First-principles data

With DFT (r2SCAN), we obtain for monoclinic TiRhPt$_{4}$ [C2/m] a plasma frequency of 4.59 eV, a rms Fermi velocity of 3.88 ×10⁵ m/s, a resistivity times mean free path of 9.99 ×10⁻¹⁶ Ω m², a lowest plasma frequency of 4.16 eV, a highest plasma frequency of 4.85 eV and a resistivity times mean free path along best axis of 8.99 ×10⁻¹⁶ Ω m².
With DFT (r2SCAN), we obtain for Mg9Pd11Ga4 [Cmmm] an energy of formation of -0.7 eV/atom.